monoclinic β-Ga2O3 (C2/m) with 2.78% of the O atoms replaced by Se (1.6×10²¹ cm⁻³) (periodic array of neutral dopants, site beside 3 Ga (1 of them tetrahedral), at the undoped r2SCAN lattice, no spin-orbit coupling) was studied in r2SCAN meta-GGA (remark: not checked against measurements), where its computed mean energy of the Se p level in the gap (above the valence band edge) equals 0.72 eV, its computed bottom of the Se p level in the gap (above the valence band edge) equals 0.25 eV, its computed top of the Se p level in the gap (above the valence band edge) equals 0.90 eV, its in-gap Se p-level filling equals 100 % and its share on Se of the Se p level in the gap equals 34 %.

InGaZnO4:Se (R3m, 6.25% substitution on the O site, [Se] = 3.1×10²¹ cm⁻³) (crystal with Ga and Zn in separate layers, periodic array of neutral dopants, site beside 1 Ga and 3 Zn, at the undoped r2SCAN lattice, site symmetry 3m, no spin-orbit coupling) was studied in LAK on r²SCAN geometries (remark: not checked against measurements; another form is close in energy, and other methods may prefer it; the valence band edge is ill-defined), where its computed mean energy of the Se p level in the gap (above the valence band edge) equals 0.17 eV, its computed bottom of the Se p level in the gap (above the valence band edge) equals -0.33 eV, its computed top of the Se p level in the gap (above the valence band edge) equals 0.65 eV, its in-gap Se p-level filling equals 100 % and its share on Se of the Se p level in the gap equals 30 %.

Within r2SCAN meta-GGA, InGaZnO4:Se (R3m, 2.78% substitution on the O site, [Se] = 1.4×10²¹ cm⁻³) (crystal with Ga and Zn in separate layers, periodic array of neutral dopants, site beside 1 Ga and 3 Zn, at the undoped r2SCAN lattice, site symmetry m, no spin-orbit coupling) (remark: not checked against measurements; another form is close in energy, and other methods may prefer it; the valence band edge is ill-defined) is found to have a computed mean energy of the Se p level in the gap (above the valence band edge) of 0.30 eV, a computed bottom of the Se p level in the gap (above the valence band edge) of 0.08 eV, a computed top of the Se p level in the gap (above the valence band edge) of 0.52 eV, an in-gap Se p-level filling of 100 % and a share on Se of the Se p level in the gap of 31 %.